## glassy 56.8SiO2·29.5CaO·7.4B2O3·6.2Y2O3
r2SCAN+rVV10 results
remark: a learned potential made the glass
density (d): 2.943 g/cc
Young's modulus (Y): 70.8 GPa
average cation coordination: 4.75
average bond length: 1.978 Å
energy of formation ΔEf: -3.15 eV atom⁻¹

## melt-quenched amorphous Co63Si19P18
DFT-r2SCAN results
remark: a learned potential made the glass
density (d): 7.271 g/cc
average CN: 11.4
average bond length: 2.462 Å
energy of formation ΔEf: -0.238 eV atom⁻¹

## glassy 56.6Ta2O5·32.1Al2O3·11.3ZrO2
r2SCAN+rVV10 results
remark: a learned potential made the glass
density (d): 6.182 g/cc
Young's modulus (Y): 92.0 GPa
average cation coordination: 5.17
average bond length: 1.922 Å
energy of formation ΔEf: -3.10 eV atom⁻¹

## glassy La0.52Al0.48O0.93N0.38
r2SCAN+rVV10 results
remark: a learned potential made the glass
density (d): 5.124 g/cc
Young's modulus (Y): 99.4 GPa
average cation coordination: 5.35
average bond length: 2.258 Å
energy of formation ΔEf: -2.86 eV atom⁻¹

## glassy 85.1HfO2·6.4Lu2O3·8.5TiO2
r2SCAN+rVV10 results
remark: a learned potential made the glass
density (d): 9.244 g/cc
Young's modulus (Y): 155 GPa
average cation coordination: 6.48
average bond length: 2.122 Å
energy of formation ΔEf: -3.72 eV atom⁻¹

## glassy Ga22Te53S25
r2SCAN+rVV10 results
remark: a learned potential made the glass
density (d): 4.889 g/cc
Young's modulus (Y): 24.9 GPa
average CN: 2.71
average bond length: 2.546 Å
energy of formation ΔEf: -0.270 eV atom⁻¹

## glassy Ge32Te22.4S45.6
a learned potential results
mass per unit volume: 3.585 g/cc
number density: 32.48 atoms/nm³
mean coordination number (MCN): 2.664

## amorphous Mo55B17Ta17Co11
DFT-r2SCAN results
remark: a learned potential made the glass
density (d): 10.80 g/cc
average CN: 12.2
average bond length: 2.734 Å
energy of formation ΔEf: 0.0690 eV atom⁻¹

## glassy 83.3SnO2·12.5SiO2·4.2Al2O3
r2SCAN+rVV10 results
remark: a learned potential made the glass
density (d): 5.954 g/cc
Young's modulus (Y): 123 GPa
average cation coordination: 5.62
average bond length: 2.016 Å
energy of formation ΔEf: -1.96 eV atom⁻¹

## glassy 63.9Ta2O5·27.9HfO2·8.2SiO2
r2SCAN+rVV10 results
remark: a learned potential made the glass
density (d): 7.822 g/cc
Young's modulus (Y): 107 GPa
average cation coordination: 5.82
average bond length: 1.987 Å
energy of formation ΔEf: -3.12 eV atom⁻¹

## melt-quenched amorphous Co85Hf15
DFT-r2SCAN results
remark: a learned potential made the glass
density (d): 10.35 g/cc
average CN: 12.5
average bond length: 2.597 Å
energy of formation ΔEf: -0.0297 eV atom⁻¹

## amorphous Al41Hf22Sc21Si16 oxide
r2SCAN+rVV10 results
remark: a learned potential made the glass
density (d): 4.712 g/cc
Young's modulus (Y): 122 GPa
average cation coordination: 5.08
average bond length: 1.936 Å
energy of formation ΔEf: -3.40 eV atom⁻¹

## glassy 29.3In2O3·35.7GeO2·13.6Ga2O3·21.4SnO2
r2SCAN+rVV10 results
remark: a learned potential made the glass
density (d): 5.969 g/cc
Young's modulus (Y): 100 GPa
average cation coordination: 5.25
average bond length: 2.024 Å
energy of formation ΔEf: -1.81 eV atom⁻¹

## amorphous Hf55Sr45 oxide
r2SCAN+rVV10 results
remark: a learned potential made the glass
density (d): 7.065 g/cc
Young's modulus (Y): 92.4 GPa
average cation coordination: 6.20
average bond length: 2.312 Å
energy of formation ΔEf: -3.55 eV atom⁻¹

## glassy 56.2Ga2O3·28.1MgO·15.6SnO2
r2SCAN+rVV10 results
remark: a learned potential made the glass
density (d): 5.131 g/cc
Young's modulus (Y): 117 GPa
average cation coordination: 4.75
average bond length: 1.938 Å
energy of formation ΔEf: -2.12 eV atom⁻¹

## glassy 38.2Ga2O3·47.3HfO2·14.5Al2O3
r2SCAN+rVV10 results
remark: a learned potential made the glass
density (d): 6.355 g/cc
Young's modulus (Y): 126 GPa
average cation coordination: 5.11
average bond length: 1.958 Å
energy of formation ΔEf: -2.80 eV atom⁻¹